PW91 run on Ru₃Ir₂Co (P3̄m1), -1.5% uniaxial strain along [0001] finished: mean density of states in a window of roughly ±0.2 eV centred on EF = 1.062 states/eV per atom, spin polarization ratio near the Fermi energy = -8.40 %, maximum local spin moment = 1.265 μB
DFT-r2SCAN run on HfVN2 (R-3m), on the lattice of TiVN2 finished: mean density of states in a window of roughly ±0.2 eV centred on EF = 0.393 states/eV per atom, mean Fermi velocity ⟨vF⟩ = 5.362 10⁵ m/s